First-principles data

compound, symmetry, functional, lattice parameter along the a axis [Å], c-axis lattice parameter [Å], density [g/cc], mean NN distance [Å]
GaAlSb₂, "P4̄m2, #115", DFT-LDA, 4.310, 6.095, 4.990, 2.635